{"formula": "Hf3TiS4Se4", "sg": "Cm", "case": "2D slab, 1 ML", "xc": "HSE06+D3", "cleavage energy Ecl [J/m2]": 0.24}
{"formula": "HfZrSe3Te", "sg": "C2/m", "case": "2D slab, 1 ML", "xc": "HSE06+D3", "cleavage energy Ecl [J/m2]": 0.24}
{"formula": "BiSbSe2Te", "sg": "R3m", "case": "2D slab, 1 ML", "xc": "PET-OMat-S+D3(BJ) (machine-learned potential)", "cleavage energy Ecl [J/m2]": 0.36}
{"formula": "HBiSe2O6", "sg": "Cc", "case": "sheet, 3 layers", "xc": "r2SCAN+D3(BJ)", "cleavage energy Ecl [J/m2]": 0.36}